Calculated properties

[DD-PBE0] N_O in amorphous In-Ga-Zn-O (In:Ga:Zn = 4:2:3), oxygen site, original nearest neighbors: Zn 1.90 Å, In 2.05 Å, In 2.19 Å (remark: a learned potential made the glass; not checked against measurements, and a related check on crystals missed; one site in one model; may include the glass's own relaxation): (+/-) transition level below the conduction band = 0.92 eV, (+/-) transition level above the valence band = 2.18 eV
[HISS] a-In-Ga-Zn-O (In:Ga:Zn = 2:1:3) containing an O_i defect, site that forms a peroxide in charge state 0, with one O bonded to In at 2.09 and 2.19 Å and the other to In at 2.20 Å and Zn at 2.24 Å (remark: a learned potential made the glass; not checked against measurements, and a related check on crystals missed; a single hole may be bound too weakly; one site in one model): (0/-) acceptor level below the conduction band = 1.24 eV, (-/2-) double acceptor level below the conduction band = 1.37 eV, (0/-) acceptor level above the valence band = 1.93 eV, (-/2-) double acceptor level above the valence band = 1.79 eV
[HSE06] fluorine substituting for oxygen in amorphous InGaZnO₄ with a low density of 4.75 g/cm³, O site, d(O–Ga) = 1.84, 2.02 Å, d(O–In) = 2.25 Å and d(O–Zn) = 2.35 Å in the defect-free cell (remark: a learned potential made the glass; not checked against measurements; one site in one model; includes a lasting rearrangement of the glass): (+/-) transition level below the conduction band = -0.44 eV
[HISS] N-doped amorphous In-Ga-O (one N_O, In:Ga = 1:2), O site, d(Ga–O) = 1.94, 1.97 Å and d(In–O) = 2.19 Å in the defect-free cell (remark: a learned potential made the glass; not checked against measurements, and a related check on crystals missed; a single hole may be bound too weakly; one site in one model): (+/0) donor level below the conduction band = 1.81 eV, (0/-) acceptor level below the conduction band = 0.96 eV, (+/0) donor level above the valence band = 2.14 eV, (0/-) acceptor level above the valence band = 2.99 eV
[HSE06] (O₂)_i in amorphous In–Ga–Zn–O (In:Ga:Zn = 2:3:1), at a void-edge site hosting molecular O₂ (S = 1) at q = 0, neither O coordinated to a metal (remark: a learned potential made the glass; not checked against measurements, and a related check on crystals missed; one site in one model): (0/2-) transition level below the conduction band = 0.36 eV, (0/-) acceptor level below the conduction band = 0.34 eV, (-/2-) double acceptor level below the conduction band = 0.38 eV
[DD-PBE0] F-doped amorphous Ga-Zn-O (one F_O, Ga:Zn = 2:1), O site, d(Ga–O) = 1.83, 1.94 Å and d(Zn–O) = 2.09 Å in the defect-free cell (remark: a learned potential made the glass; not checked against measurements; one site in one model): (+/-) transition level below the conduction band = -0.03 eV
[r2SCAN] interstitial O in amorphous In-Zn oxide (In:Zn = 1:1), at a site where it rests at charge 0 as a peroxide ion, with O bonded to Zn at 2.04 Å, In at 2.21 Å, Zn at 2.27 Å, and O bonded to Zn at 2.07 Å, In at 2.17 Å, Zn at 2.28 Å (remark: a learned potential made the glass; not checked against measurements, and a related check on crystals missed; a single hole may be bound too weakly; one site in one model; in a larger cell the conduction band may take its electrons): (-/2-) double acceptor level below the conduction band = 0.36 eV, (-/2-) double acceptor level above the valence band = 0.52 eV
[HSE06] Cl on O's site in amorphous In-Ga oxide (In:Ga = 1:1), at an O site originally bonded to Ga at 1.83 Å, In at 2.09 Å, In at 2.10 Å (remark: a learned potential made the glass; not checked against measurements; one site in one model; the ion has left its site, so it's more like an interstitial near a neutral vacancy): (+/-) transition level below the conduction band = -0.41 eV
[HSE06 (relaxed in HSE06)] F_O in amorphous In-Ga-Zn-O (In:Ga:Zn = 4:1:1), at the oxygen site whose three bonds to indium measured 2.11, 2.11 and 2.11 Å before defect formation (remark: a learned potential made the glass; not checked against measurements; one site in one model; may include the glass's own relaxation): (+/-) transition level below the conduction band = -0.89 eV
[r²SCAN+rVV10 + spin-orbit coupling] an adatom of Se on free-standing monolayer h-BN (remark: the conduction band edge is a weakly bound state; such values missed their lab check): (0/-) acceptor level below the conduction band = 2.07 eV
[r2SCAN] F_O in amorphous In-Ga-Zn-O (In:Ga:Zn = 1:2:1), O site, d(O–Ga) = 1.84, 1.93 Å, d(O–In) = 2.10 Å and d(O–Zn) = 2.30 Å in the defect-free cell (remark: a learned potential made the glass; not checked against measurements; one site in one model; in a larger cell the conduction band may take its electrons): (+/-) transition level below the conduction band = -0.56 eV
[DD-PBE0] peroxide defect formed by hole self-trapping (charge state +2) in amorphous In-Ga-Zn-O (In:Ga:Zn = 1:4:1), localized within a few Å of an O site at the valence band maximum, originally coordinated by Ga, In and Zn at 1.80, 2.07 and 2.09 Å, respectively (remark: a learned potential made the glass; not checked against measurements, and a related check on crystals missed; one site in one model; includes a lasting rearrangement of the glass): (2+/0) transition level below the conduction band = 2.43 eV, (2+/0) transition level above the valence band = 1.71 eV
[DD-PBE0] an O vacancy holding one H in amorphous Ga-Zn oxide (Ga:Zn = 1:1), mean over sites (remark: a learned potential made the glass; not checked against measurements; some of its traps are shallow in r2SCAN, and may ionise in a larger cell): (+/-) transition level below the conduction band = 0.35 eV, Ec − E(+1/-1), both charge states taken after any downhill hop = 0.31 eV
[HSE06] peroxide defect formed by hole self-trapping (charge state +2) in amorphous In-Ga-Zn-O (In:Ga:Zn = 1:3:6), localized within a few Å of an O site at the valence band maximum, originally coordinated by Ga, Zn and In at 1.86, 1.92 and 2.11 Å, respectively (remark: a learned potential made the glass; not checked against measurements, and a related check on crystals missed; one site in one model): (2+/0) transition level below the conduction band = 2.15 eV, (2+/0) transition level above the valence band = 0.50 eV
[r2SCAN] N_O in amorphous In-Ga-Zn-O (In:Ga:Zn = 1:1:2), O site, d(Zn–O) = 1.92, 1.95 Å and d(In–O) = 2.11 Å in the defect-free cell (remark: a learned potential made the glass; not checked against measurements, and a related check on crystals missed; a single hole may be bound too weakly; one site in one model): (0/-) acceptor level below the conduction band = 0.48 eV, (0/-) acceptor level above the valence band = 0.85 eV
[r2SCAN] H_i in a-In-Zn-O (In:Zn = 1:3), realization no. 3 of the 153-atom cell (remark: a learned potential made the glass; not checked against measurements; the RPA puts such levels lower in energy): conduction band minimum minus the (+1/-1) transition level from the lowest formation energy over sites in each charge state (only the hydride included for -1) = -1.42 eV
[DD-PBE0] interstitial O in amorphous In-Ga-Zn oxide (In:Ga:Zn = 3:1:1), at a site where it rests at charge 0 as a peroxide ion, with O bonded to Ga at 1.89 Å, In at 2.23 Å, and O bonded to Zn at 2.03 Å, In at 2.24 Å (remark: a learned potential made the glass; not checked against measurements, and a related check on crystals missed; a single hole may be bound too weakly; one site in one model): (0/-) acceptor level below the conduction band = 0.14 eV, (-/2-) double acceptor level below the conduction band = 1.44 eV, (0/-) acceptor level above the valence band = 2.94 eV, (-/2-) double acceptor level above the valence band = 1.64 eV
[HSE06] N on O's site in amorphous In-Ga-Zn oxide (In:Ga:Zn = 1:1:4), at an O site originally bonded to Zn at 1.94 Å, Zn at 1.99 Å, Zn at 2.01 Å, Zn at 2.02 Å (remark: a learned potential made the glass; not checked against measurements, and a related check on crystals missed; a single hole may be bound too weakly; one site in one model; may include the glass's own relaxation): (0/-) acceptor level below the conduction band = 0.73 eV, (0/-) acceptor level above the valence band = 1.66 eV
[HISS] O_i in a-Ga-Zn-O (Ga:Zn = 1:5), site that forms a peroxide in charge state 0, with one O bonded to Zn at 1.93 and 1.95 Å and the other to Zn at 1.95 Å and Ga at 1.98 Å (remark: a learned potential made the glass; not checked against measurements, and a related check on crystals missed; a single hole may be bound too weakly; one site in one model): (0/-) acceptor level below the conduction band = 0.75 eV, (-/2-) double acceptor level below the conduction band = 2.22 eV, (0/-) acceptor level above the valence band = 2.64 eV, (-/2-) double acceptor level above the valence band = 1.16 eV
[HSE06 (relaxed in HSE06)] oxygen vacancy (V_O) in amorphous gallium zinc oxide with Ga:Zn = 1:2, realization no. 7 of the 156-atom cell (remark: a learned potential made the glass; not checked against measurements; the RPA puts such levels lower in energy): depth of the thermodynamic transition level ε(+2/0) below the CBM, using the most stable site for each charge = 0.08 eV
[r2SCAN] (O₂)_i in amorphous In–Ga–Zn–O (In:Ga:Zn = 3:1:2), at a site beside a void where it rests at charge 0 as a triplet O2 molecule, with O bonded to Zn at 2.48 Å, and O bonded to In at 2.46 Å (remark: a learned potential made the glass; not checked against measurements, and a related check on crystals missed; one site in one model): (0/2-) transition level below the conduction band = 0.43 eV, (0/-) acceptor level below the conduction band = 0.53 eV, (-/2-) double acceptor level below the conduction band = 0.32 eV
[r2SCAN] N_O in amorphous In-Ga-Zn-O (In:Ga:Zn = 2:2:1), oxygen site, original nearest neighbors: Ga 1.79 Å, In 2.10 Å, In 2.12 Å (remark: a learned potential made the glass; not checked against measurements, and a related check on crystals missed; the RPA puts such levels lower in energy; one site in one model): (+/-) transition level below the conduction band = 0.88 eV
[HSE06 (relaxed in HSE06)] interstitial O in amorphous In-Zn oxide (In:Zn = 2:1), at a site where it rests at charge 0 as a peroxide ion, with O bonded to In at 2.07 Å, In at 2.37 Å, and O bonded to Zn at 2.02 Å, In at 2.26 Å, In at 2.28 Å (remark: a learned potential made the glass; not checked against measurements, and a related check on crystals missed; one site in one model; includes a lasting rearrangement of the glass): (0/-) acceptor level below the conduction band = 0.63 eV, (-/2-) double acceptor level below the conduction band = 1.06 eV, (0/2-) transition level above the valence band = 1.09 eV, (0/-) acceptor level above the valence band = 1.31 eV, (-/2-) double acceptor level above the valence band = 0.88 eV
[HSE06 (relaxed in HSE06)] oxygen vacancy in amorphous In–Ga–Zn–O (In:Ga:Zn = 2:1:1), sample-averaged (remark: a learned potential made the glass; not checked against measurements; the RPA puts such levels lower in energy): depth of the thermodynamic transition level ε(+2/0) below the CBM, using the most stable site for each charge = -0.23 eV
[HSE06] N-doped amorphous In-Ga-O (one N_O, In:Ga = 2:1), O site originally coordinated by two Ga at 1.92 and 1.93 Å and two In at 2.12 and 2.17 Å (remark: a learned potential made the glass; not checked against measurements, and a related check on crystals missed; a single hole may be bound too weakly; one site in one model): (+/0) donor level below the conduction band = 0.66 eV, (0/-) acceptor level below the conduction band = 1.21 eV, (+/0) donor level above the valence band = 1.85 eV, (0/-) acceptor level above the valence band = 1.30 eV
[HISS] peroxide defect formed by hole self-trapping (charge state +2) in amorphous In-Ga-Zn-O (In:Ga:Zn = 3:2:1), localized within a few Å of an O site at the valence band maximum, originally coordinated by Ga, Zn and In at 1.80, 2.03 and 2.11 Å, respectively (remark: a learned potential made the glass; not checked against measurements, and a related check on crystals missed; one site in one model): (2+/0) transition level below the conduction band = 2.23 eV, (2+/0) transition level above the valence band = 0.84 eV
[DD-PBE0] Cl-doped amorphous In-Zn-O (one Cl_O, In:Zn = 5:1), at the oxygen site whose three bonds to indium measured 2.04, 2.07 and 2.11 Å before defect formation (remark: a learned potential made the glass; not checked against measurements; one site in one model): (+/-) transition level below the conduction band = -1.48 eV
[HSE06 (relaxed in HSE06)] O_i in a-In-Zn-O (In:Zn = 1:2), peroxide configuration when the defect charge is 0, one O coordinated to In at 2.23 and 2.32 Å, the other to In at 2.19, 2.29 and 2.41 Å (remark: a learned potential made the glass; not checked against measurements, and a related check on crystals missed; the RPA puts such levels lower in energy; one site in one model): (0/2-) transition level below the conduction band = 0.74 eV
[DD-PBE0] N_O in amorphous In-Ga-Zn-O (In:Ga:Zn = 1:3:2), O site, d(Ga–O) = 1.86, 1.89 Å and d(In–O) = 2.19 Å in the defect-free cell (remark: a learned potential made the glass; not checked against measurements, and a related check on crystals missed; a single hole may be bound too weakly; one site in one model): (0/-) acceptor level below the conduction band = 2.21 eV, (0/-) acceptor level above the valence band = 1.75 eV
[HSE06 (relaxed in HSE06)] nitrogen incorporated in place of oxygen in the amorphous Ga₂O₃ network, at the oxygen site whose three bonds to gallium measured 1.86, 1.89 and 1.96 Å before defect formation (remark: a learned potential made the glass; not checked against measurements, and a related check on crystals missed; one site in one model): (+/0) donor level below the conduction band = 1.97 eV, (0/-) acceptor level below the conduction band = 1.62 eV, (+/-) transition level above the valence band = 1.81 eV, (+/0) donor level above the valence band = 1.64 eV, (0/-) acceptor level above the valence band = 1.99 eV
[DD-PBE0] F on O's site in amorphous In-Ga oxide (In:Ga = 1:5), at an O site originally bonded to Ga at 1.91 Å, Ga at 2.06 Å, Ga at 2.07 Å, In at 2.33 Å (remark: a learned potential made the glass; not checked against measurements; one site in one model): (+/-) transition level below the conduction band = -0.21 eV
[r2SCAN] N on O's site in amorphous In-Ga oxide (In:Ga = 3:1), at an O site originally bonded to In at 2.06 Å, In at 2.07 Å, In at 2.10 Å (remark: a learned potential made the glass; not checked against measurements, and a related check on crystals missed; a single hole may be bound too weakly; one site in one model): (+/0) donor level below the conduction band = 0.41 eV, (+/0) donor level above the valence band = 0.89 eV